Calculated properties

According to DFT (PBEsol), CdSiBi2 (I-42d) (+1% uniaxial strain along [100]) has a strain energy per atom of 0.328 meV/atom and an applied uniaxial stress (σ > 0 for tension) of 0.321 GPa.
According to HISS+SOC, SrNiSO6 (P312) has a mean atomic volume of 11.1 A^3/atom.
At the MACE-MPA-0 (machine-learned potential) level, TiCoNiAl3 (I4/mmm) shows a formation energy from the elements of -0.55 eV atom⁻¹.
According to DFT (PBEsol), ScZrW₄ (F4̄3m) (-0.75% (111) biaxial strain) has a mean atomic volume of 17.9 A^3/atom.
At the N12 level, chalcopyrite magnesium germanium diarsenide shows a mean atomic volume of 24.2 A^3/atom.
At the DFT (PBEsol) level, LaNiBN (P4/nmm) shows a B0 of 167 GPa.
According to DFT (PBEsol), ordered NaScSe₀.₅Te₁.₅ (C2) has a Sc-site bond length averaged over the 4 nearest neighbours of 2.713 Å.
At the DFT (r2SCAN) level, MgNaAgSnS₄ (I4̄) shows an average electron effective mass of 0.26 m₀.
At the DFT (r2SCAN) level, ordered Cd₀.₄Zn₀.₆S₀.₈Se₀.₂ (I4̄m2) shows an average electron effective mass of 0.17 m₀.
According to DFT (r2SCAN), VAl₂ (Cmmm) has a DOS near EF (about ±0.2 eV) of 0.635 states/eV per atom, a direction-averaged Drude plasma frequency of 3.839 eV and an orientationally averaged ρλ figure of merit of 11.94 10⁻¹⁶ Ω m².
According to hybrid DFT (HSE06), CaPdGa₂Sn (I4mm) (using the CaPdGa₂Ge cell parameters) has a DOS near EF (about ±0.2 eV) of 0.249 states/eV per atom.
At the DFT-LDA level, NaInSnF₆ (P312) shows a mean atomic volume of 16.4 A^3/atom.
According to BEEF-vdW, Pt₅Au (P4/mmm) ((001) biaxial strain, ε∥ = +2.4%, ε⊥ = 0) has a lowest optical phonon frequency at Γ (imaginary shown as negative) of 36.66 cm^-1.
According to hybrid DFT (HSE06), BaBe2PAs (I4mm) has an average electron effective mass of 0.50 m₀.
According to PET-MAD-S 1.6 (machine-learned potential), BaSrAg2P2 (P-3m1) (-3.6% biaxial strain in the (0001) plane) has a mean atomic volume of 23.6 A^3/atom.
At the SevenNet-l3i5 (machine-learned potential) level, ordered Al₀.₅In₀.₂₅Ga₀.₂₅ (P4/mmm) shows an elastic stiffness constant C11 of 53.79 GPa, an elastic stiffness constant C12 of 58.08 GPa, an elastic stiffness constant C13 of 46.38 GPa, an elastic stiffness constant C33 of 60.57 GPa and an elastic stiffness constant C44 of -11.01 GPa.
At the PET-OMAD-S (machine-learned potential) level, GaAlAsBi (Pmc2₁) (remark: without LO-TO splitting) shows a highest phonon wavenumber at q = 0 (without LO–TO splitting) of 332 cm^-1.
At the DFT (PBEsol) level, Li₂ZnSnSe₂Te₂ (C2) shows a mean atomic volume of 26.9 A^3/atom.
According to DFT (PBEsol), ordered K₂Si₀.₅Ge₀.₅P₂ (I222) (uniaxial [001] strain of -2%) has a mean atomic volume of 26.9 A^3/atom.
According to DFT (r2SCAN), TaTi3V2Cu2 (Pmm2) has a formation energy from the elements of 0.01 eV atom⁻¹.
At the DFT (PBEsol) level, Ca₂Pd₂Zn (C2/m) shows a mean atomic volume of 20.7 A^3/atom.
According to rev-vdW-DF2, Bi₃AsTe₆ (R3m) (remark: doubtful: the gap is so narrow that the bands may be inverted) has a harmonic average of the effective mass of holes over crystal directions of 0.136 m₀.
According to DFT (PBEsol), zinc-blende boron monophosphide (strained +4.5% in shear between [001] and [110]) has a calculated electronic band gap of 0.78 eV. In experiments on unstrained BP (F-43m), the band gap is 2.0 eV (298 K).
According to DFT (PBEsol), ordered LiSn₀.₅Ge₀.₅SeS (Cm) has a static dielectric constant κ of 27.0.